Crystal & Space group & System & Method & Remark & Result \\
\hline
single In adatom on Si(100)-(2×1), with one OH and one H on each dimer, and every OH on the same side of the row & - & - & DFT (PBEsol) & the same calculation in r2SCAN+rVV10 missed its lab check on barriers & hopping diffusion barrier in the easiest direction 0.411 eV; hopping diffusion barrier in the second easiest direction 0.588 eV \\
θ-Al2O3 & C2/m & Ga on Al's site next to interstitial H, charge 0, spin 1/2, on the Al site with 4 O at a mean 1.77 Å, about C1 symmetry, nucleus: Ga with 4 O at 1.83 to 1.89 Å and 1 H at 1.97 Å, part of the defect, 1.97 Å from the atom with the most spin & DD-PBE0 on HSE06 geometries & this charge is never the stable one; the isotropic part lacks core polarization & isotropic ⁶⁹Ga hyperfine coupling a 12.2 MHz; axial ⁶⁹Ga hyperfine coupling b (A∥ = a + 2b) 20.5 MHz \\
(101) surface of α-cristobalite SiO$_2$ with a single-silanol density of 4.9 nm⁻² & - & O atom (in C5H5O3Ru; bonded to O and C; one of 2 alike) of the adsorbed product of the step O-Ru(C5H5)* + O3 → O-Ru(C5H5O3)* (earlier: RuCp2 binds at O-H and loses Cp as CpH), adsorption density 0.61 nm⁻² & PBEsol ΔSCF on r2SCAN+rVV10 geometries & not checked against measurements; the product may have lower forms & core-level O 1s binding-energy shift (relative to O bonded to O in gaseous O3) -2.65 eV \\
single Fe atom inserted into an amorphous SiN:H network with 20 at.% H & - & ensemble mean over amorphous models, lowest-energy site in each & PBEsol on r2SCAN geometries & not checked against measurements; the glass is a bond-switching model; this method may prefer other sites; the guest binds to a flaw of the glass in some cells & transition level above valence band (0/-1) 1.79 eV \\
amorphous 3:2:1 indium-gallium-zinc oxide & - & O atom (bonded to 1 In, 1 Ga and 1 Zn; 3.31 Å from the defect) at interstitial H (charge -1; as H on metal; nearest metals Zn at 1.7 Å, In at 2.0 Å, Ga at 3.0 Å, In at 3.3 Å and Zn at 3.4 Å) & r2SCAN meta-GGA & not checked against measurements; a learned potential made the glass; usually not the lowest form at this charge; includes a lasting rearrangement of the glass; without the cell's charged background, about 0.2 eV higher per unit of positive charge; with the core hole its sign may differ & initial-state O 1s binding-energy shift (relative to its element's mean in the defect-free film) -0.24 eV; initial-state O 1s binding-energy shift (relative to the same atom without the defect) -0.07 eV \\
reaction Ir(acac)(CO)2* → Ir(acac)(CO)* + CO* on Ir(111) precovered with 5.6 CO per nm² & - & 1.61 nm² cell, acac: acetylacetonate & harmonic transition-state theory on RPBE//rev-vdW-DF2 & may be too fast, as any rise to the separated fragments isn't counted & log10 of the reaction probability per collision from the gas (300 °C, if the layer doesn't block it) -14.6 \\
pristine (0001) facet of β-phase Si$_3$N$_4$ & - & F atom (bonded to C, and to Si of the surface) of intact adsorbed CHF3, adsorption density 0.67 nm⁻² & PBEsol ΔSCF on r2SCAN+rVV10 geometries & not checked against measurements; the surface is metastable, as it has a lower form; at best metastable, as a reacted form is lower; less sure, as electrons probably drifted into a level that the hole pulls down & core-level F 1s binding-energy shift (relative to F bonded to C in gaseous CHF3) -0.65 eV \\
an N vacancy near the interface of SiO2 on the polar faces of GaN & - & 5.9 Å into the GaN from interface 2, the N face, (000-1), of GaN against SiO2, at a site bonded to 4 Ga & HSE06 hybrid DFT & one site in one model & shortest distance across the vacancy, Ga-Ga (charge state 0) 2.96 Å; largest Hirshfeld spin of one atom, on Ga (charge state 0) 0.22 μB \\